DFT results

a photodiode's simulation (drift-diffusion, with HSE06's gap and AMSET on r2SCAN's bands) predicts that NbSeSCl2 [No. 12] (wavelength: 355, thickness: 2000, diameter: 80, bias: 5, gap: HSE06, bands: semilocal) has a photodiode bandwidth of 1.89 GHz, a quantum efficiency at 355 nm of 100 %, a bandwidth-efficiency product of 1.89 GHz and a saturation current density of 81.4 A/cm².
r2SCAN predicts that the NaBa4Cd3 (0 1 1) surface [No. 47] has a surface energy of 0.43 J/m².
r2SCAN, on the structure from r2SCANh, of the electrons alone, at long wavelengths predicts that BaAg2SnS4 [I222] has a refractive index in r2SCAN of 2.434 and a birefringence in r2SCAN of 0.221.
r2SCAN+rVV10 predicts that Cd5OS4 [No. 82] has a hydrostatic piezoelectric coefficient of 0.0 pC/N, a largest piezoelectric shear coefficient of 18.9 pC/N and a largest coupling of a shear thickness vibration of 9.09 %.
r2SCAN predicts that Pt4B3 [No. 15] has a net magnetic moment of 0.00 μB per atom.
r2SCAN predicts that Pd3Al2 [I4/mmm] has a product of λ and the phonons' mean square energy in r2SCAN, with any correction for spin-orbit coupling of 106 meV² and a logarithmic mean energy of the phonons that couple in r2SCAN, with any correction for spin-orbit coupling of 13.8 meV.
r2SCAN+rVV10 predicts that the LiNb2B6 (11-21) surface [No. 191] has a surface energy of 2.96 J/m².
r2SCAN+rVV10 gives Be2TeSe [No. 115] a formation energy of -0.66 eV per atom.
r2SCAN+rVV10 predicts that the BaSeO4 (1 1 0) surface [No. 62] has a surface energy of 0.62 J/m².
r2SCAN+rVV10 predicts that La5Fe2B6 [R-3m] has a formation energy of -0.35 eV per atom.
Experimentally, InGaP2 (R3m) has a band gap of 1.85 eV (CuPt-ordered, 298 K, ordered alloy, smallest gap observed). DD-RSH-CAM with spin-orbit coupling predicts that CuPt-type InGaP2 has a calculated band gap of 1.52 eV.
r2SCAN+rVV10 predicts that CdBe2Se3 [Cmc21] has a density of 5.04 g/cm³, an energy above competing phases of 19 meV/atom and a cohesive energy of 3.71 eV/atom.
As measured, RhSbS (P213) has a density of 7.79 g/cm³ (pyrite type, 298 K, ordered, X-ray density). r2SCAN+rVV10 gives RhSbS [No. 198] a density of 7.71 g/cm³, an energy above competing phases of -135 meV/atom and a cohesive energy of 4.59 eV/atom.
r2SCAN+rVV10 predicts that Ag2HgSnTe2S2 [No. 5] has a formation energy of -0.21 eV per atom.
r2SCAN+rVV10 gives BaMg5As4 [P-3m1] a formation energy of -0.95 eV per atom.
r2SCAN+rVV10 predicts that MgZn3O4 [No. 31] has a density of 5.04 g/cm³, an energy above competing phases of 30 meV/atom and a cohesive energy of 4.26 eV/atom.
HSE06 gives KC2N3 [No. 14] a calculated band gap of 5.01 eV.
r2SCAN+rVV10 predicts that Mg2TeSe [No. 160] (temperature: 500) has a lattice thermal conductivity along c at 500 K by the Boltzmann equation in r2SCAN of 5.58 W/(m K).
r2SCAN gives YNi4Cu8 [I4/mmm] a net magnetic moment of 0.00 μB per atom.
r2SCAN predicts that Nd3AuO [Cmcm] (remark: without scattering by electrons; metallic, and in good metals electrons carry most of the heat; the lattice part leaves out scattering by electrons, so may be too high) has a lattice thermal conductivity along a at 300 K by the Boltzmann equation in r2SCAN of 2.43 W/(m K), a lattice thermal conductivity along b at 300 K by the Boltzmann equation in r2SCAN of 1.25 W/(m K), a lattice thermal conductivity along c at 300 K by the Boltzmann equation in r2SCAN of 1.57 W/(m K), a mean lattice thermal conductivity with one isotope of each element at 300 K by the Boltzmann equation in r2SCAN of 1.76 W/(m K) and a lattice thermal conductivity in its best direction at 300 K by the Boltzmann equation in r2SCAN of 2.43 W/(m K).
HSE06 predicts that CaCd2Sb2 [No. 164] has a calculated least direct gap of 0.82 eV.
r2SCAN+rVV10 gives AgGaTeSe [No. 9] a lattice thermal conductivity in its best direction at 300 K by the Boltzmann equation in r2SCAN of 0.95 W/(m K).
r2SCAN predicts that Mg4Pt2GaGe [No. 123] has a bulk modulus of 95 GPa.
r2SCAN+rVV10 gives NaSb3O4Br2 [No. 38] a density of 5.73 g/cm³, an energy above competing phases of 12 meV/atom and a cohesive energy of 3.82 eV/atom.
r2SCAN gives Ni4Ga3Ge [No. 146] a spin polarisation of the current, negative for the minority spin of 0.00 %, a lowest plasma frequency of any direction of 4.09 eV, a highest plasma frequency of any direction of 4.26 eV, a resistivity times mean free path of 17.2 10⁻¹⁶ Ω m², a resistivity times mean free path, along the best axis of 16.5 10⁻¹⁶ Ω m² and a resistivity times mean free path, along the worst axis of 17.6 10⁻¹⁶ Ω m².
r2SCAN+rVV10 gives Zr3BiTe [No. 11] a density of 8.25 g/cm³, an energy above competing phases of 20 meV/atom, a cohesive energy of 5.28 eV/atom and a states at Fermi level of 0.57 per eV per atom.
r2SCAN gives the HfIrGe (1 0 1) surface [No. 62] a work function of 3.98 eV.
HSE06 gives In2O(PO4) [No. 2] a calculated least direct gap of 3.72 eV.
perturbation theory (r2SCAN) gives cubic ZnIn2S4 [No. 227] (temperature: 900, bands: hse06, carriers: holes, doping: 19) an electronic permittivity, as AMSET was given it of 6.5.
r2SCAN gives Nb3Te2 [No. 139] a root-mean-square Fermi velocity of 5.65 10⁵ m/s and a mean plasma frequency within the layers in r2SCAN of 5.06 eV.
LDA predicts that the Ru2Si (0 0 1) surface [No. 62] has a surface energy of 2.82 J/m².
r2SCAN predicts that Tm2GaSi [No. 11] has a density of 8.40 g/cm³, an energy above competing phases of -13 meV/atom and a states at Fermi level of 0.52 per eV per atom.